Calculated properties

Formula, Symmetry, Case, Method, Remark, Result
trigonal MoRuN2, P3m1, -, revPBE, -, electronic DOS in a window of about ±0.2 eV centered on the Fermi energy 0.600 states/eV per atom
hexagonal Zr3N, P6_322, -, PBE, -, electronic DOS in a window of about ±0.2 eV centered on the Fermi energy 0.668 states/eV per atom
NbSiC2, R3m, -, PW91, -, electronic DOS in a window of about ±0.2 eV centered on the Fermi energy 0.468 states/eV per atom; average electron speed at the Fermi level 3.314 10⁵ m/s
body-centered cubic Ag, -, -, PBEsol, -, electronic DOS in a window of about ±0.2 eV centered on the Fermi energy 0.280 states/eV per atom; average electron speed at the Fermi level 13.74 10⁵ m/s
hexagonal BaC2, P6/mmm, -, TPSS, -, electronic DOS in a window of about ±0.2 eV centered on the Fermi energy 0.265 states/eV per atom; average electron speed at the Fermi level 7.827 10⁵ m/s
monoclinic ordered ZrTa0.5Nb0.5Si2, P2/m, "ε_biax = +2% in the (100) plane, all other strains zero", PBEsol, -, electronic DOS in a window of about ±0.2 eV centered on the Fermi energy 0.602 states/eV per atom; strain-induced change in total energy 12.34 meV per atom; mean biaxial stress (tension positive) 5.460 GPa
hexagonal AgRu, P-6m2, -, PBEsol, -, electronic DOS in a window of about ±0.2 eV centered on the Fermi energy 1.408 states/eV per atom; average electron speed at the Fermi level 3.421 10⁵ m/s; spin polarization near E_F 0.00 %; highest spin magnetic moment among all atomic sites 0.159 μB
AlWCo4, F-43m, -, PBE, -, electronic DOS in a window of about ±0.2 eV centered on the Fermi energy 1.322 states/eV per atom; spin polarization near E_F -12.34 %; highest spin magnetic moment among all atomic sites 0.325 μB
Heusler TiFe2Sn, Fm-3m, -1% equibiaxial strain in (001), PBEsol, doubtful, electronic DOS in a window of about ±0.2 eV centered on the Fermi energy 0.139 states/eV per atom
Ge2C3, R-3m, at 3 GPa, r2SCAN, -, electronic DOS in a window of about ±0.2 eV centered on the Fermi energy 0.157 states/eV per atom
tetragonal RuIrNi, I4mm, -, PBEsol, -, "electronic DOS in a window of about ±0.2 eV centered on the Fermi energy 1.316 states/eV per atom; average electron speed at the Fermi level 3.606 10⁵ m/s; isotropically averaged Drude plasma energy 6.831 eV; bare in-plane plasma frequency ω_p,ab 7.264 eV; c-axis Drude plasma frequency 5.869 eV; ρ_0λ averaged over transport directions 4.729 10⁻¹⁶ Ω m²"
trigonal Ge2SbGaTe5, P3m1, -1.6% equibiaxial strain in (0001), LDA, -, electronic DOS in a window of about ±0.2 eV centered on the Fermi energy 0.332 states/eV per atom
monoclinic CoNi3Ge2Si2, Pm, +1.5% equibiaxial strain in (001), PBEsol, -, electronic DOS in a window of about ±0.2 eV centered on the Fermi energy 0.295 states/eV per atom; strain-induced change in total energy 4.815 meV per atom; mean biaxial stress (tension positive) 4.040 GPa
monoclinic Si2CGe, Cm, +1% equibiaxial strain in (010), rSCAN, "doubtful: the k-mesh, or the interpolation on it, may be too coarse", electronic DOS in a window of about ±0.2 eV centered on the Fermi energy 0.116 states/eV per atom
rock-salt ScN, Fm-3m, -2.4% uniaxial strain along [110], PBEsol, -, electronic DOS in a window of about ±0.2 eV centered on the Fermi energy 0.031 states/eV per atom; strain-induced change in total energy 8.360 meV per atom; stress along the uniaxial loading direction (positive for tension) -10.14 GPa
Cu2CdZnO4, P4/mmm, -, LDA, -, electronic DOS in a window of about ±0.2 eV centered on the Fermi energy 0.511 states/eV per atom